Ar at the Σ5 (001) twist grain boundary in bcc Mo, substituting for Mo 1.6 Å from the boundary plane, one solute atom per 0.99 nm² / r²SCAN (remark: this method missed its lab check) / segregation energy from a substitutional site in bulk Mo (negative if bound): -1.91 eV